{"compound": "TeF4", "space_group": "P212121", "system": "(102) surface, ending in half a plane of F over F (out of Te2F3), Te (out of Te2F3), F, half a plane of F and F, from the bulk band edges", "method": "r2SCAN+rVV10", "CBM depth below vacuum [eV]": 3.87}
{"compound": "Gd3CuO6", "space_group": "P-1, no. 2", "system": "(1-10) surface plane, O termination above O and O, from the bulk band edges", "method": "HSE06", "CBM depth below vacuum [eV]": 4.63}
{"compound": "PN2H", "space_group": "P212121, no. 19", "system": "(001) surface plane, H termination above N and P, from the bulk band edges", "method": "r2SCAN", "CBM depth below vacuum [eV]": 1.81}
{"compound": "AgZn2InTe4", "space_group": "I-42m, no. 121", "system": "(101) surface plane, half a plane of Ag termination above Te, from the bulk band edges", "method": "r2SCAN+rVV10", "CBM depth below vacuum [eV]": 4.15}